{"compound": "Rb₂NaBiBr₆", "space_group": "P2₁/c, #14", "method": "r2SCAN+rVV10", "quadrupole coupling size (Na) [MHz]": 0.384, "highest NQR line (Na) [MHz]": 0.210, "field gradient Vzz (Bi) [×10²¹ V/m²]": 2.26, "field gradient's asymmetry (Bi)": 0.76, "quadrupole coupling size (Bi) [MHz]": 23.1, "highest NQR line (Bi) [MHz]": 3.66}
{"compound": "La₂PdPt₄Si₃", "space_group": "P-4m2, #115", "method": "r²SCAN", "quadrupole coupling size (Pd) [MHz]": 40.1, "highest NQR line (Pd) [MHz]": 12.0}
{"compound": "RbCuZrTe₃", "space_group": "P2₁/m, #11", "method": "r2SCAN+rVV10", "quadrupole coupling size (Cu) [MHz]": 11.0, "highest NQR line (Cu) [MHz]": 5.49, "field gradient Vzz (Zr) [×10²¹ V/m²]": -3.86, "field gradient's asymmetry (Zr)": 0.05, "quadrupole coupling size (Zr) [MHz]": 16.4, "highest NQR line (Zr) [MHz]": 4.93}
{"compound": "Na2NiAlF7", "space_group": "Imma", "method": "r2SCAN+U", "quadrupole coupling size (Al) [MHz]": 1.82, "highest NQR line (Al) [MHz]": 0.544}
{"compound": "CdSiAsP", "space_group": "Cc, #9", "method": "r²SCAN", "quadrupole coupling size (As) [MHz]": 102, "highest NQR line (As) [MHz]": 55.8, "field gradient Vzz (P) [×10²¹ V/m²]": -4.96, "field gradient's asymmetry (P)": 0.89}
{"compound": "SrPd2InGe", "space_group": "P4/nmm", "method": "r²SCAN", "quadrupole coupling size (In) [MHz]": 109, "highest NQR line (In) [MHz]": 18.1, "field gradient Vzz (Ge) [×10²¹ V/m²]": -1.74, "field gradient's asymmetry (Ge)": 0.00, "quadrupole coupling size (Ge) [MHz]": 8.26, "highest NQR line (Ge) [MHz]": 1.38}
{"compound": "PdPt2B", "space_group": "Cmcm", "method": "r²SCAN", "quadrupole coupling size (B) [MHz]": 0.171, "highest NQR line (B) [MHz]": 0.088}
{"compound": "Li₂CuCdF₆", "space_group": "C2/c, #15", "method": "r2SCAN+U", "quadrupole coupling size (Cu) [MHz]": 141, "highest NQR line (Cu) [MHz]": 71.6, "field gradient Vzz (Cd) [×10²¹ V/m²]": 7.71, "field gradient's asymmetry (Cd)": 0.01}